Calculated properties

When BaAg2S2 in No. 164 is calculated with r2SCAN+rVV10, the mass per unit volume is 5.86 g/cm^3, the signed distance to the hull of all other phases (positive above) is 15 meV/atom and the E_coh per atom is 4.00 eV atom⁻¹.
We ran DFT (r2SCAN) on SrZn2P2 in No. 164 and found that its mass per unit volume is 4.55 g/cm^3, its signed distance to the hull of all other phases (positive above) is -98 meV/atom and its E_coh per atom is 3.14 eV atom⁻¹.
We ran DFT (r2SCAN) on MgNi2Si2 in No. 139 and found that its mass per unit volume is 4.75 g/cm^3, its signed distance to the hull of all other phases (positive above) is 52 meV/atom, its E_coh per atom is 4.47 eV atom⁻¹ and its Fermi-level density of states is 0.47 per eV per atom.
We ran DFT (r2SCAN) on AgCr5S8 in Cm and found that its mass per unit volume is 3.89 g/cm^3, its signed distance to the hull of all other phases (positive above) is 51 meV/atom and its E_coh per atom is 4.05 eV atom⁻¹.
We ran r2SCAN+rVV10 on Rb2AsCl5 in No. 107 and found that its mass per unit volume is 2.94 g/cm^3, its signed distance to the hull of all other phases (positive above) is 23 meV/atom and its E_coh per atom is 3.03 eV atom⁻¹.
When Sr2MgH6 in P-3m1 is calculated with r2SCAN+rVV10, the mass per unit volume is 3.18 g/cm^3, the signed distance to the hull of all other phases (positive above) is -1 meV/atom and the E_coh per atom is 2.76 eV atom⁻¹.
When LiFeAlH6 in P63 is calculated with DFT (r2SCAN), the mass per unit volume is 2.28 g/cm^3, the signed distance to the hull of all other phases (positive above) is -42 meV/atom and the E_coh per atom is 2.88 eV atom⁻¹.
When LaCoAs2 in P4/nmm is calculated with DFT (r2SCAN), the mass per unit volume is 7.12 g/cm^3, the signed distance to the hull of all other phases (positive above) is 111 meV/atom, the E_coh per atom is 4.51 eV atom⁻¹ and the Fermi-level density of states is 0.52 per eV per atom.
We ran r2SCAN+rVV10 on K2MoS4 in Pnma and found that its mass per unit volume is 2.63 g/cm^3, its signed distance to the hull of all other phases (positive above) is -34 meV/atom and its E_coh per atom is 3.99 eV atom⁻¹.
When Zr3Te4 in Cmmm is calculated with DFT (r2SCAN), the mass per unit volume is 6.71 g/cm^3, the signed distance to the hull of all other phases (positive above) is 148 meV/atom, the E_coh per atom is 4.67 eV atom⁻¹ and the Fermi-level density of states is 0.68 per eV per atom.
We ran DFT (r2SCAN) on Fe2MnAl in No. 139 and found that its mass per unit volume is 6.35 g/cm^3, its signed distance to the hull of all other phases (positive above) is 85 meV/atom, its E_coh per atom is 4.14 eV atom⁻¹ and its Fermi-level density of states is 0.73 per eV per atom.
We ran DFT (r2SCAN) on LiGaH4 in Cmcm and found that its mass per unit volume is 1.99 g/cm^3, its signed distance to the hull of all other phases (positive above) is 15 meV/atom and its E_coh per atom is 2.44 eV atom⁻¹.
When Ni4Sb in No. 87 is calculated with DFT (r2SCAN), the mass per unit volume is 9.78 g/cm^3, the signed distance to the hull of all other phases (positive above) is 52 meV/atom, the E_coh per atom is 4.28 eV atom⁻¹ and the Fermi-level density of states is 0.79 per eV per atom.
When LiGeF5 in C2/c is calculated with DFT (r2SCAN), the mass per unit volume is 3.39 g/cm^3, the signed distance to the hull of all other phases (positive above) is -6 meV/atom and the E_coh per atom is 4.23 eV atom⁻¹.
We ran DFT (r2SCAN) on Ti3VC4 in Pm-3m and found that its mass per unit volume is 5.14 g/cm^3, its signed distance to the hull of all other phases (positive above) is 26 meV/atom, its E_coh per atom is 7.01 eV atom⁻¹ and its Fermi-level density of states is 0.29 per eV per atom.
We ran r2SCAN+U on CoPt3O6 in No. 65 and found that its mass per unit volume is 11.00 g/cm^3 and its signed distance to the hull of all other phases (positive above) is -35 meV/atom.
When Sr2BeN2 in No. 12 is calculated with DFT (r2SCAN), the mass per unit volume is 3.97 g/cm^3, the signed distance to the hull of all other phases (positive above) is 100 meV/atom and the E_coh per atom is 4.28 eV atom⁻¹.
When Al2PN in No. 166 is calculated with DFT (r2SCAN), the mass per unit volume is 2.62 g/cm^3 and the E_coh per atom is 4.64 eV atom⁻¹.
When NaCdAs in F-43m is calculated with DFT (r2SCAN), the mass per unit volume is 4.97 g/cm^3, the signed distance to the hull of all other phases (positive above) is 28 meV/atom and the E_coh per atom is 2.15 eV atom⁻¹.
When Zr5Sn3Si in No. 193 is calculated with DFT (r2SCAN), the mass per unit volume is 7.28 g/cm^3, the signed distance to the hull of all other phases (positive above) is -49 meV/atom, the E_coh per atom is 5.52 eV atom⁻¹ and the Fermi-level density of states is 0.52 per eV per atom.
We ran r2SCAN+U on FeUO4 (iron monouranate) in No. 29 and found that its mass per unit volume is 7.77 g/cm^3 and its signed distance to the hull of all other phases (positive above) is 67 meV/atom.
We ran r2SCAN+rVV10 on chalcopyrite zinc tin diphosphide and found that its mass per unit volume is 4.57 g/cm^3, its signed distance to the hull of all other phases (positive above) is -32 meV/atom and its E_coh per atom is 3.33 eV atom⁻¹. In experiments on it, the density is 4.53 g/cm³ (chalcopyrite, from lattice constants).
We ran DFT (r2SCAN) on Ca3InN in No. 221 and found that its mass per unit volume is 3.46 g/cm^3, its signed distance to the hull of all other phases (positive above) is 52 meV/atom, its E_coh per atom is 3.46 eV atom⁻¹ and its Fermi-level density of states is 0.59 per eV per atom.
When P2Cl4 (tetrachlorodiphosphine) in No. 2 is calculated with rev-vdW-DF2, the mass per unit volume is 2.07 g/cm^3 and the signed distance to the hull of all other phases (positive above) is 40 meV/atom.